Calculated properties

formula	symmetry	functional	interband ε2 (0.5 eV)	interband ε2 (0.75 eV)	interband ε2 (1 eV)	interband ε2 (1.25 eV)	interband ε2 (1.5 eV)	interband ε2 (2 eV)
SrAgZn	Pnma	r²SCAN	73	42	23	18	19	15